DFT results

rutile GeO2 in #136, Pd_Ge defect | DFT-r2SCAN | nearest-neighbor Pd-O distance (charge state 0): 1.96 Å | Pd dopant offset from the lattice site at q = 0: 0.00 Å | nearest-neighbor Pd-O distance (charge state -1): 1.99 Å | Pd dopant offset from the lattice site at q = -1: 0.00 Å
MgAl2O4 spinel in Fd-3m, interstitial Pd | DFT-r2SCAN (remark: the guest may have taken a host atom's site) | nearest-neighbor Pd-O distance (charge state +4): 1.98 Å